Computed values

Crystal	Theory	Result
cubic C (110)/cubic Cs2PtCl6 (110) junction	r2SCAN+rVV10	smallest cross-interface atomic separation 1.91 angstrom
hexagonal Ti (0001)/tetragonal SrO2 (001) junction	r2SCAN+rVV10	smallest cross-interface atomic separation 1.87 angstrom; interfacial dipole shift 1.83 eV
hexagonal Ru (0001)/wurtz-stannite Cu2ZnSiS4 (010) junction	r2SCAN+rVV10	smallest cross-interface atomic separation 2.38 angstrom; interfacial dipole shift 0.908 eV
L10 MnPt (110)/monoclinic Zn3Mo2O9 (001) junction	r2SCAN+rVV10	smallest cross-interface atomic separation 2.03 angstrom; interfacial dipole shift 0.252 eV
Fm-3m Ag(100) on Pm-3m KZnF3(100)	r2SCAN+rVV10	smallest cross-interface atomic separation 2.55 angstrom; interfacial dipole shift -0.202 eV
Fm-3m LaS(100) on P213 ZrOS(100)	r2SCAN+rVV10	smallest cross-interface atomic separation 2.42 angstrom; interfacial dipole shift -2.08 eV
orthorhombic NiSi (001)/rhombohedral Al2O3 (01-12) junction	r2SCAN+rVV10	smallest cross-interface atomic separation 1.71 angstrom; interfacial dipole shift 0.924 eV
cubic ZrMo2 (110)/rhombohedral MgTiO3 (01-12) junction	r2SCAN+rVV10	smallest cross-interface atomic separation 2.03 angstrom; interfacial dipole shift 0.669 eV
fcc Ag (110)/post-perovskite CaPtO3 (010) junction, fit 3	r2SCAN+rVV10	smallest cross-interface atomic separation 2.16 angstrom; interfacial dipole shift -3.12 eV
orthorhombic Hf3AlN (001)/trigonal Cs2PtC2 (10-10) junction	r2SCAN+rVV10	smallest cross-interface atomic separation 2.50 angstrom; interfacial dipole shift 3.36 eV
fcc Pt (111)/orthorhombic BaSiO3 (001) junction, fit 2	r2SCAN+rVV10	smallest cross-interface atomic separation 2.14 angstrom; interfacial dipole shift 2.67 eV
tetragonal SrO2 (001)/cubic C (100) junction	r2SCAN+rVV10	smallest cross-interface atomic separation 1.28 angstrom; interfacial dipole shift 0.0703 eV